Computed values

LaRhSiN in P4/nmm, No. 129, point defect V_La[0], 32-atom host supercell
functional: DFT (r2SCAN)
density of states within about 0.4 eV of the Fermi energy: 0.322 states/eV per atom

Zn2Si2P3Sb in C2
functional: hybrid DFT (HSE06)
average distance d_avg from Si to the 4 nearest atoms: 2.337 Å

NbW₂MoS₈ in Pmm2, No. 25, point defect Bi_W (site 2 of 2), 1 in every 4 substituted
functional: DFT (LDA)
remark: doubtful: it includes the strain energy of another functional's geometry
substitutional energy: 5.87 eV

(100)-oriented CdZn₂SSe₂ surface in I-4m2, No. 119, slab thickness = 10.0 Å
functional: DFT (PBEsol)
γ_surf: 0.40 J m-2

Fe₅GaAl₂ in I4/mmm, No. 139, point defect V_Ga[0], 32-atom host supercell
functional: HSE12s
density of states within about 0.4 eV of the Fermi energy: 0.296 states/eV per atom
DOS spin polarization near E_F: -28.56 %
net spin magnetisation per cell: 53.85 Bohr magnetons
largest atomic spin magnetic moment: 3.160 Bohr magnetons

ordered Ca₂NCl₀.₅I₀.₅ in R-3m, No. 166, point defect C_N, 1 in every 8 substituted
functional: hybrid DFT (HSE06)
remark: doubtful: it includes the strain energy of another functional's geometry
substitutional energy: 4.15 eV

(0001)-oriented Fe₄Co₃ surface in R-3m, No. 166, slab thickness = 5.7 Å
functional: DFT (PBEsol)
γ_surf: 2.76 J m-2

(111)-oriented L12 YPd₃ surface in Pm-3m, No. 221, slab thickness = 9.4 Å
functional: DFT (r2SCAN)
density of states within about 0.2 eV of the Fermi energy: 0.387 states/eV per atom